{"compound": "BiRuSe", "space_group": "P2_1/c, No. 14", "system": "selenium-site nitrogen, under the most favorable growth conditions for the defect", "method": "r²SCAN with HSE06 band edges", "ΔH_f (E_F = E_VBM + E_g/2) [eV]": 3.45}